DFT results

According to GAM, Zn3STe2 in P3m1 has an orientationally averaged effective hole mass (harmonic average) of 0.266 m0, a shear modulus (VRH average) of 21.06 GPa, a Hill-averaged Young's modulus of 53.80 GPa, a c11 of 67.49 GPa and a c12 of 30.35 GPa.
At the DFT (r2SCAN) level, Zr2N2Te in P-3m1 (+1.5% [11-20] uniaxial strain, lateral dimensions fixed) shows a density of states N(E) averaged over approximately EF ± 0.2 eV of 0.109 states/eV per atom, a strain energy of 2.606 meV atom⁻¹ and a uniaxial tensile stress (negative in compression) of 3.452 GPa.
At the DFT (r2SCAN) level, SnSi4O9 in C2 (under 3 GPa) shows a V/N of 10.9 Å^3/atom.
At the hybrid DFT (HSE06) level, MnRh2Cd4 in P4/mmm (on the lattice of MnRh2Ga4) shows a magnetization M of 0.00 μB/atom.
At the DFT (PBEsol) level, Pd2BiTe3 in P-3m1 shows a c33 of 73.21 GPa, a c44 of 35.27 GPa, a ν (Hill average) of 0.346, a longitudinal sound velocity vl (polycrystalline) of 3.211 km/s, an isotropic aggregate VS of 1.560 km/s and a Debye temperature from elastic wave velocities of 179.4 K.
At the SCAN level, Rb2CoF6 in Fm-3m shows a magnetization M of 0.56 μB/atom.
According to DFT (r2SCAN), BeMn3Te4 in P-4m2 (remark: not the ground state) has a V/N of 29.8 Å^3/atom.
At the BEEF-vdW level, In2AlGaSe6 in P1 (+1.5% [001] uniaxial strain) (remark: doubtful) shows an orientationally averaged effective hole mass (harmonic average) of 0.439 m0.
At the AM05 level, TaIrCu4 in F-43m shows a calculated VBM–CBM gap of 0.00 eV.
According to hybrid DFT (HSE06), AuCo2InSn4 in P-3m1 has a density of states N(E) averaged over approximately EF ± 0.2 eV of 0.383 states/eV per atom.
According to rev-vdW-DF2, TiPtO4 in P2/m has a mass density of 7.851 g/cm^3, an average nearest-neighbor distance of 1.978 angstrom, an a of 4.558 angstrom, a lattice parameter b of 3.086 angstrom, a c of 4.615 angstrom and a β (conventional cell) of 90.47 °.
At the PET-OMat-S (machine-learned potential) level, BaMoPO6 in P-31c shows a shear modulus (VRH average) of 49.03 GPa, a Hill-averaged Young's modulus of 128.1 GPa, a c11 of 237.9 GPa, a c12 of 128.4 GPa, a c13 of 36.52 GPa and a c33 of 165.3 GPa.
At the DFT (PBEsol) level, BaGa in P-1 shows a Debye temperature from elastic wave velocities of 170.5 K.
At the DFT (r2SCAN) level, W3VMn8 in P3m1 (+2.4% equibiaxial strain in (0001)) shows an a of 4.778 angstrom, a c of 7.485 angstrom, a mass density of 11.69 g/cm^3, an average nearest-neighbor distance of 2.434 angstrom, a smallest first-neighbour distance of manganese of 2.279 angstrom and a maximum first-shell bond length around manganese of 2.778 angstrom.
At the r2SCAN+D3(BJ) level, Mg3Cu3Bi4 in P-43m shows a calculated VBM–CBM gap of 0.00 eV.
At the PET-OMat-S+D3(BJ) (machine-learned potential) level, AlGaN2 in P3m1 shows a B0 of 190 GPa.